First-principles data

crystal & space group & method & result \\
\hline
ZrGeCl$_{6}$ & C2/m, #12 & r2SCAN+rVV10 shifted to the HSE06 gap & onset of direct absorption at 1 per μm 3.35 eV; calculated onset above band gap 0.09 eV; onset of direct absorption at 10 per μm 3.38 eV; direct absorption at 589 nm 0.00 per μm; efficiency of an ideal solar cell 0.5 μm thick by direct absorption 1.9 % \\
Pd4Au3 & Immm & DFT-r2SCAN & interband ε2 (3 eV) 11; interband ε2 (5 eV) 5.0 \\
FeCoIr$_{3}$ & R3m, #160 & DFT-r2SCAN & magnetisation 0.16 T; spin polarisation at Fermi level 6 % \\
Cu$_{6}$Zn$_{3}$Al & P2$_{1}$/m, #11 & DFT-r2SCAN & resistivity times mean free path along worst axis 9.24 ×10⁻¹⁶ Ω m² \\